* Y4SiPSe2 (P2/m): revTPSS density of states within about 0.4 eV of the Fermi energy 0.249 states/eV per atom